Calculated properties

Task: estimate the DFT (r2SCAN) result for Mg2ZnSSe2 [Imm2] (remark: without LO-TO splitting).
Answer: highest phonon wavenumber at q = 0 (without LO–TO splitting) 342 cm^-1